Computed values

cyclo-CH2CH2CH2CHCH adsorbed on Ir(100); rev-vdW-DF2; change in zero-point vibrational energy (ZPVE) upon adsorption: -0.06 eV; net QTAIM charge on the adsorbate: -0.03 e; adsorbate-induced work function change, one adsorbate per 1.19 nm²: -0.90 eV; harmonic ν_max of the adsorbate: 3006 cm-1
(100) face of TiN with no adsorbed species, one impact of a neutral 5 eV Cl atom, incident along the normal, aimed at a point 0.1 Å from the highest Ti atom, on a line that passes 0.10 Å from Ti 0.2 Å below the top and 0.10 Å from N 2.2 Å below the top, slab at 0 K, at the moment of the greatest force on the projectile; r²SCAN molecular dynamics (remark: one trajectory, not a mean); total force on the impinging particle: 30.2 eV/Å; projectile–nearest Ti distance: 1.65 Å; depth z of the projectile (z = 0 at the topmost host atom, z > 0 below): -1.54 Å
amorphous In-Zn oxide (In:Zn = 1:2), In atom (neighbours O at 2.09, 2.17, 2.17, 2.17 and 2.39 Å; H at 1.92 Å; nearest metal Zn at 2.86 Å; 1.92 Å from the defect) at interstitial H (charge -1; as H on metal; nearest metals In at 1.9 Å, In at 2.0 Å, Zn at 2.8 Å, In at 2.9 Å and Zn at 3.1 Å); r²SCAN ΔSCF (remark: not checked against measurements; a learned potential made the glass; usually not the lowest form at this charge; without the cell's charged background, about 0.2 eV higher per unit of positive charge); core-electron binding energy shift ΔCEBE of In 3d from the In mean in the defect-free film: -0.27 eV
amorphous 1:2:1 indium-gallium-zinc oxide, O atom (bonded to 1 In and 2 Ga; 2.86 Å from the defect) at interstitial H (charge -1; as a hydroxyl; nearest metals Ga at 2.2 Å, Zn at 2.4 Å, Zn at 2.5 Å, Ga at 2.5 Å and Zn at 2.6 Å); LAK on r²SCAN geometries (remark: such values missed their lab check; a learned potential made the glass; metals trap two of the electrons, and in HSE06 such forms are almost never as stable as charge +1; includes a lasting rearrangement of the glass); ¹⁷O NMR quadrupolar coupling parameter C_Q: 5.27 MHz
hexagonal tantalum mononitride (TaN) in P-6m2, substitutional zinc impurity at the nitrogen site; r2SCAN (remark: not checked against measurements; may not be converged with the cell's size); dissolution energy of Zn with bulk Zn and N2 as reference states: 9.58 eV
tetragonal GeSi3 in P-4m2, substitutional magnesium impurity at the silicon site, ordered alloy, Wyckoff 2g, site coordination 2 Si + 2 Ge, d_avg = 2.38 Å, optimal growth for incorporation on this site, Δμ(Mg) = -0.53 eV and Δμ(Si) = 0 eV vs. the pure elements; r²SCAN with HSE06 band edges (remark: not checked against measurements); charge-state -1 formation energy (E_F at the VB maximum): 3.25 eV; charge-state -2 formation energy (E_F at the VB maximum): 3.98 eV; energy of defect formation with the Fermi level at the gap centre: 2.79 eV
HZO (HfZrO4) in P-1, substitutional scandium impurity at the zirconium site, ordered alloy; r2SCAN; scandium Bader net charge at a total defect charge of +1: 2.12 e; scandium Bader net charge at a total defect charge of -1: 2.13 e
monoclinic HfO2 (-111) surface after fluorination (18.3 × 10¹⁴ F atoms/cm²), surface Hf atom (bonded to 4 F and 4 O; 2.2 Å below the adsorbate-free surface's top heavy atom) beside intact adsorbed MeSH, adsorbed at an areal density of 0.76/nm²; PBEsol ΔSCF on r²SCAN+rVV10 geometries (remark: its lab check passed, but had no case like this; the surface is metastable, as it has a lower form; a bond of the surface opens; less sure for a transition metal in a compound); Hf 4f7/2 binding energy shift relative to the substrate peak: 0.93 eV
bare Pt(111), C atom (in CH3; bonded to 3 H, and to Pt of the surface) of the adsorbed product of the step GaMe3 → GaMe2* + Me*, coverage 0.94 per nm²; r²SCAN ΔSCF on r²SCAN+rVV10 geometries (remark: its lab check passed, but had no case like this; the program warned about the relaxation's electronic state; the product may have lower forms); C 1s BE (vs. E_F, one-point calibration to experiment): 282.94 eV
MgZnO2 (Pmc21) with 6.25% of the Zn sites occupied by Ce (1.3×10²¹ cm⁻³), ordered alloy supercell, periodic charge-neutral doping, pristine r2SCAN lattice constants, SOC not included; r2SCAN (remark: the same calculation in HSE06 missed its lab check; dopant states pin the Fermi level, so the carrier count is an estimate); theoretical dopant-induced band-gap change ΔE_g between host-derived band edges: 0.068 eV
CH3I adsorbed on Mo/Si-terminated tetragonal MoSi2(110); detailed balance with unit sticking on RPBE//rev-vdW-DF2 (remark: the same calculation in rev-vdW-DF2 missed its lab check on binding energies); log10(k_d/s⁻¹) for desorption at 200 °C: 12.2; log10(k_d/s⁻¹) for desorption at 300 °C: 12.6; log10(k_d/s⁻¹) for desorption at 400 °C: 12.9
TiSi2 in Cmcm, Be migration by the interstitial mechanism, axes a < c < b; RPBE on r²SCAN geometries (remark: not checked against measurements); E_m along [001]: 2.18 eV; migration energy in the (010) plane: 2.27 eV; migration barrier in all three dimensions: 2.57 eV; formation energy of the highest transition state for Be migration, referenced to bulk Be: 3.75 eV
isolated Co adatom on Cu(111) whose top layer contains Ru at a fraction of 1/4; transition-state theory on r²SCAN+rVV10 with PBEsol's prefactor (remark: not checked against measurements; the slab's magnetism may be an artefact; the added element's arrangement is assumed); adatom hop rate per path along the easy diffusion direction at 25 °C: 8.9e+06 s⁻¹; adatom hop rate per path along the easy diffusion direction at 100 °C: 1.1e+08 s⁻¹; adatom hop rate per path along the easy diffusion direction at 250 °C: 2e+09 s⁻¹; adatom hop rate per path along the easy diffusion direction at 400 °C: 9.7e+09 s⁻¹
m-zirconium dioxide, gallium–carbon defect pair (Ga_{Zr}–C_{O}), charge +2, at a 3-fold site of O, C1 symmetry, local vibrational mode: the 2nd highest of 2, mainly a stretch of O-C; r2SCAN (remark: its lab check passed, but had no case like this); vibrational frequency in the harmonic approximation: 1175 cm-1; harmonic frequency with ¹³C substituted for ¹²C at the defect C atom: 1146 cm-1; harmonic wavenumber after ¹⁶O → ¹⁸O isotopic substitution of one oxygen atom 1.34 Å from the defect's carbon: 1155 cm-1
La on Ru's site in a stack of amorphous Al2O3 between Ru(0001) electrodes, in the electrode's outer plane at interface 1, at a site bonded to 1 O + 9 Ru, 10.5×10¹³ per cm²; HSE06 (remark: one site in one model; run without spin; only its sign was checked against measurements); ΔSBH for electrons (positive = increase in effective work function): 0.18 eV
bare hexagonal La2O3(0001), surface O atom (bonded to 4 La; 0.8 Å below the adsorbate-free surface's top heavy atom) beside intact adsorbed acetic acid, coverage 0.83 per nm²; r²SCAN on r²SCAN+rVV10 geometries (remark: at best metastable, as a reacted form is lower); ground-state Bader charge of O: -1.36 e
single Ti adatom at an A step (with a square microfacet) of Al(111); transition-state theory on r²SCAN+rVV10 (remark: this method missed its lab check on barriers; the adatom is metastable, as it's lower once it enters or rearranges the surface; the prefactor is assumed, and may be tenfold off; only a scale, as the barrier is under 3 kT); frequency per pathway of exchange descent at the step edge at 25 °C: 1.2e+12 s⁻¹; frequency per pathway of exchange descent at the step edge at 100 °C: 1.4e+12 s⁻¹; frequency per pathway of exchange descent at the step edge at 250 °C: 1.8e+12 s⁻¹; frequency per pathway of exchange descent at the step edge at 400 °C: 2e+12 s⁻¹
RuO4 on CH3/Ru(0001) at a precoverage of 5.9 CH3/nm², simulation cell of 1.02 nm² in the surface plane; RPBE//rev-vdW-DF2 (remark: the same calculation in rev-vdW-DF2 missed its lab check on clean surfaces; an adsorbed state may be short-lived; it may split as it lands; a ligand has nearly left the adsorbed molecule); shift in adsorption energy vs. the clean surface (positive if weaker): 1.36 eV
N vacancy near the interface of pseudomorphic Al0.5Ga0.5N on GaN(0001), 6.0 Å deep in Al0.5Ga0.5N, from interface 1 (Ga-polar (0001) GaN against Al0.5Ga0.5N), coordinated by 2 Al and 2 Ga; HSE06 (remark: one site in one model; a metastable level; this method missed its lab check; includes rebonding); position of the vertical +3 → +2 level above the top of the valence band of GaN: 1.80 eV; E_relax after vertical transition (+3 → +2): 1.02 eV; position of the vertical +2 → +3 level above the top of the valence band of GaN: -0.17 eV; E_relax after vertical transition (+2 → +3): 0.96 eV; mass-weighted displacement ΔQ between charge states +3 and +2: 3.6 amu^½ Å
Si–O bond cleavage in Si(OH)2F-OSi(OH)3 (a cluster model of SiO2) by HF in aqueous solution, microsolvated by 6 extra waters, 1 mol/L etchant, associative route; r²SCAN-D4/SMD//B3LYP-D4 (remark: this method missed its lab check); Gibbs free energy of association of the separated reactants into the reactant complex at 25 °C: -2.4 kJ mol⁻¹; free energy of the Si–F bond-forming transition state TS1 relative to the isolated reactants at 25 °C: 21.4 kJ mol⁻¹; relative Gibbs energy of intermediate 1 (adduct, 25 °C, separated reactants = 0): -1.7 kJ mol⁻¹; ΔG‡(TS2, H transfer) measured from the separated reactants at 25 °C: 21.2 kJ mol⁻¹; ΔG(separated reactants → adduct Int2) at 25 °C: 23.8 kJ mol⁻¹; ΔG‡ for Si-O bond cleavage via TS3 measured from the separated reactants at 25 °C: 26.8 kJ mol⁻¹
orthorhombic zirconium disilicide (ZrSi2) in Cmcm, substitutional lithium impurity at the zirconium site; PBEsol on r²SCAN geometries (remark: not checked against measurements); Li impurity formation energy, referenced to bulk Li and bulk Zr: 2.50 eV
a-InGaZnO4 functionalized with OH at 6.9 groups/nm², N atom (in C12H33HfN4; bonded to 2 C and Hf, and to Ga of the surface) of reacted Hf(NEtMe)4 (turned into C12H33HfN4 (with H from the slab, on Ga and O)), adsorbed at an areal density of 0.43/nm²; HSE06 ΔSCF on r²SCAN+rVV10 geometries (remark: not checked against measurements; one small patch, and a learned potential made the glass; the surface is metastable, as it has a lower form; other products may be lower); binding-energy offset of the N 1s photoemission line from that of N bonded to one Hf and 2 C in Hf(NMeEt)4 gas: 0.46 eV
gaseous TeEtCl, name: chloro(ethyl)tellurium; G0W0@ωB97X-D3(BJ)//ωB97X-D3(BJ); ionization energy of occupied level 1, counted from the highest, degenerate levels grouped: 8.2 eV
intermediate in the aqueous oxidation of the Si-H bond of Si-H on the dimer of a nine-atom cage cut from Si(100) and capped with H (a cluster model of silicon) by ClO⁻, 3 further explicit waters, etchant at 1 mol/L, multistep oxidation; at this point: adduct; ωB97M-V/SMD//B3LYP-D4; WBI(Si–H_leaving): 0.89; charge of the central Si in Knizia's intrinsic atomic orbital scheme: 0.34 e; partial charge on the leaving hydrogen from intrinsic atomic orbital analysis: -0.14 e; Si-O Wiberg bond order (new bond): 0.34